A (100) film of Au2Ag3 (about 10 Å thick, with Cu for the outermost Ag) was studied in PBEsol, where its calculated band gap equals 0.00 eV.
Within r2SCAN+D4, AuCuIn₄ (101) (P4/mmm, no. 123) (14.8 Å film) is found to have a calculated band gap of 0.00 eV.